NaCl-type strontium monotelluride
functional: LDA
cell volume per atom: 34.8 Å3/atom

Bi4Ge3O12 [I-43d]
functional: vdW-DF2
calculated smallest direct band-gap energy E_g,dir: 3.30 eV
expt.: band gap = 4.1 eV (eulytite, 298 K, approximate value)